Computed values

At the HSE06 (relaxed in HSE06) level, Cl on O's site in amorphous InGaZnO4 (cooled at 3 K/ps) (at an O site originally bonded to Ga at 1.88 Å, Zn at 2.02 Å, Zn at 2.10 Å, In at 2.29 Å, Fermi level at the conduction band minimum, against ½Cl2 and ½O2) (remark: a learned potential made the glass; not checked against measurements; one site in one model; includes a lasting rearrangement of the glass) shows an E^f (q = +1) of 1.70 eV and an E^f (q = -1) of 3.56 eV.

At the r2SCAN meta-GGA level, a vacant Ru site in amorphous Ru₅₀Zr₅₀ (mean value over the sites sampled) (remark: not checked against measurements; a learned potential made the glass; sites were chosen for an easy hop of the host's atom) shows a vacancy formation energy relative to bulk Ru of 0.97 eV.